Computed values

Crystal; System; Method; Remark; Ga 1s XPS binding energy shift (initial-state approximation) referenced to the mean of all Ga sites in the defect-free film [eV]; Initial-state Ga 1s core-level binding energy shift relative to the same atom in the defect-free structure [eV]
a-InGaZnO (In:Ga:Zn = 3:2:1); "Ga atom (bonded to 4 O; 3.01 Å from the defect) at an O vacancy with one H 2.4 Å away (charge -1; as H on metal; the missing O was bonded to 1 In, 1 Ga and 2 Zn; the metals nearest to the vacant site are In at 1.7 Å, In at 1.9 Å, Ga at 2.5 Å, In at 2.5 Å and In at 3.4 Å)"; r2SCAN meta-GGA; "not checked against measurements; a learned potential made the glass; it may ionize in a larger cell; metals trap two of the electrons, and in HSE06 such forms are almost never as stable as charge +1; without the cell's charged background, about 0.2 eV higher per unit of positive charge; with the core hole its sign may differ"; -0.15; 0.04